Simulation summary

With transition-state theory on rev-vdW-DF2//r2SCAN+rVV10, we obtain for (1-ethyl-1,4-cyclohexadiene)(ethylbenzene)ruthenium adsorbed on a full inhibitor layer of trimethoxy(propyl)silane (bound by Si(nPr)(OMe)3 → SiC6H15O3* + ½ H2; 1.9 per nm²) on bare Ru(0001) surface (lateral cell area 1.57 nm², under 10 Pa of gas) (remark: not checked against measurements; with estimated vibrations) a log10 θeq of the intact molecule at 250 °C, neglecting reactions of -9.0.

Calculations on one Kr atom in organosilica glass (SiCOH) with Si:CH3 = 3:2 (model composition Si27C18O45H54) (closest guest–host pair Kr···H at 2.76 Å, in one cell's bottleneck centred 1.93 Å from the nearest atom of the glass without the guest) with rev-vdW-DF2 on r2SCAN+rVV10 geometries (remark: not checked against measurements; the glass is a bond-switching model) yield a permeation barrier (highest point on the lowest-barrier path through the glass, relative to the free gas) of 0.12 eV and an energy barrier for diffusion along the easiest path through the glass (highest point minus lowest-energy site) of 0.36 eV.

Calculations on the C–F complex (C_O–F_O) in monoclinic HfO2 (P21/c) (lowest-energy structure taken separately for each charge) with HSE (remark: the pair may not be bound; the supercell may bias an open shell's anisotropy; not checked against measurements) yield an algebraically smallest eigenvalue of Pij, the elastic dipole tensor, in the +4 charge state with EF at the valence-band edge (positive if the crystal expands) of -5.3 eV, a middle principal elastic dipole moment at charge +4, Fermi level at VBM (sign convention: positive expands the crystal) of 6.7 eV and a largest principal value of the elastic dipole tensor in charge state +4 with the Fermi level at the VBM (positive for lattice expansion) of 13.1 eV.

Calculations on the reaction Cd(CH3)2* → Cd vacancy + Cd(CH3)2(g) at a top Cd atom (originally bonded to 7 F) on CdF2 (111) (1.50 nm^2 surface supercell) with rev-vdW-DF2//r2SCAN+rVV10 (remark: not checked against measurements; a state may be metastable) yield an E_des(etch product) of 0.62 eV.

With r2SCAN+rVV10//rev-vdW-DF2, we obtain for adsorbed (CH3)3CNH2 on β-phase Mo2N(001) with a mixed Mo–N termination (remark: the same calculation in rev-vdW-DF2 missed its lab check) an Ead (negative = bound) of -1.75 eV and a reaction energy to form it from the gases CH4, NH3 and H2 of 1.18 eV.

Calculations on aqueous Ge-Si scission with H2F3⁻ as the etching species (Ge(SiH3)(OH)2-SiH3 cluster for SiGe) (associative alternative to the lowest reaction path identified, at 1 M etchant with 3 more explicit waters) with r2SCAN-D4/SMD//B3LYP-D4 (remark: this method missed its lab check; ωB97M-V's barriers for Ge and SiGe are far above those from measured etch rates) yield a free energy of activation ΔG_act (25 °C, max. rise from reactants or any prior minimum) of 138.2 kJ/mol.

Calculations on CoSi (P213) (Co-rich by 0.2 at.%) with PBEsol + transition-state theory with r2SCAN vibrations (remark: the same calculation in r2SCAN missed its lab check on diffusion in compounds; a lower path may exist) yield an activation energy for net-transport (not tracer) diffusion of Co at 300 °C of 2.23 eV, a log10 of the mass-transport (non-tracer) diffusion coefficient of Co in cm²/s at 100 °C of -35.6, a log10 of the mass-transport (non-tracer) diffusion coefficient of Co in cm²/s at 300 °C of -25.1 and a log10 of the mass-transport (non-tracer) diffusion coefficient of Co in cm²/s at 400 °C of -22.2.

With HISS, we obtain for aluminum substituting for gallium together with added hydrogen near the amorphous HfO2/amorphous InGa3Zn2O8 interface (3.0 angstroms inside the InGa3Zn2O8 (amorphous) from interface 1) (remark: one site in one model; not checked against measurements) a binding energy with respect to atomic H (positive = exothermic binding) at EF = EV of amorphous InGa3Zn2O8 of 6.50 eV, a binding energy Eb referenced to an isolated H atom, positive for a bound state, for the Fermi level at the middle of the amorphous InGa3Zn2O8 band gap of 4.59 eV and an Eb(H) at EF = EC of a-InGa3Zn2O8 (vs. free H atom, Eb > 0 means bound) of 2.69 eV.

With CCSD(T)//ωB97X-D3(BJ), we obtain for the gas-phase dissociative ionization e⁻ + AlH3(NMe3) → AlH3⁺ + NMe3 + 2 e⁻ (remark: not checked against measurements) a thermodynamic threshold (T = 0 K) of 11.87 eV.

With r²SCAN, we obtain for an O atom (bonded to 2 Ga and 1 Zn; 2.76 Å from the defect) (the lower in shift of 2 such) at an O vacancy (charge 0; the missing O was bonded to 2 Ga and 2 Zn; nearest metals Ga at 1.4 Å, Ga at 1.6 Å, Zn at 2.1 Å, Zn at 2.6 Å and Ga at 3.4 Å) in gallium zinc oxide (amorphous, 2 Ga per 1 Zn) (remark: not checked against measurements; a learned potential made the glass; with the core hole its sign may differ) an initial-state contribution to the O 1s binding energy shift from the average over O atoms in the defect-free film of -0.58 eV and a ΔEB(O 1s, initial state) with respect to the same site in the defect-free cell of -0.01 eV.

Calculations on the gas-phase ion-pair formation e⁻ + MoBr(CO)2 → MoBr(CO)⁻ + CO⁺ + e⁻ with PBE0-D3(BJ)//ωB97X-D3(BJ) (remark: not checked against measurements; a ground state's spin is unsure) yield a thermodynamic threshold (T = 0 K) of 13.89 eV.

Calculations on a single Co adatom on Os(0001) with r2SCAN+rVV10 yield a d_min(adatom–Os) at the lowest-energy adsorption site of 2.44 angstrom, a height h at the preferred adsorption site, above the top atom of the clean surface of 1.82 angstrom, an atoms-in-molecules (AIM) charge at the lowest-energy site of 0.29 e, an absolute Hirshfeld spin moment of the adatom at its most stable site of 2.11 μ_B and a hcp−fcc hollow-site energy difference of -0.155 eV.